| Formula | Space group | System | Theory | Total magnetic moment per atom [μB per atom] |
|---|---|---|---|---|
| PuMn2Si2 | I4/mmm | - | GGA-PBEsol | 1.63 |
| Fe2Pt3Al | Cmmm | (010) surface, 5.8 Å film | r²SCAN | 1.16 |